First-principles data

Pt3Ag5 (space group R-3m) | LDA | calculated band gap 0.00 eV
MgPd3Cu2 (space group P-3m1), (10-10) in-plane biaxial strain of +3% | rSCAN | calculated band gap 0.00 eV
Pb2SrCaS4 (space group P2/m) | GLLB-SC | calculated band gap 3.15 eV
Ga2Al3P5 (space group Cm), under uniaxial strain of +1.5% in the [100] direction | r2SCAN0 | calculated band gap 3.02 eV
NbSiSe (space group P4/nmm), -1.6% biaxial strain in the (001) plane | LDA (VWN) | calculated band gap 0.00 eV
Ti3TaCo4Al4 (space group Pmm2), (001) in-plane biaxial strain of +0.5% | r²SCAN | calculated band gap 0.00 eV
Hf4MoSe8Te2 (space group P3m1) | HSE | calculated band gap 0.00 eV
C10H12Cl2CuN4O2 (space group P-1) | HSE06+D3(BJ) | calculated band gap 3.14 eV
Ba2AgAl (space group R3m) | HISS | calculated band gap 0.00 eV
Au6GaBi (space group Pmm2) | HSE | calculated band gap 0.00 eV
VCu8 (space group I4/mmm), under uniaxial strain of +1.5% in the [001] direction | r²SCAN (remark: not the ground state) | calculated band gap 0.00 eV
V2Pd (space group Cmcm) | r²SCAN | calculated band gap 0.00 eV
KFeO6Cl (space group P312), under 5 GPa pressure | r²SCAN | calculated band gap 0.77 eV
Pt2ZnGe2 (space group P-3m1), under 2 GPa pressure | rev-vdW-DF2 | calculated band gap 0.00 eV
TaCo2B (space group P2_1/c) | HSE | calculated band gap 0.00 eV
LaCoAl4 (space group Cmcm) | WC | calculated band gap 0.00 eV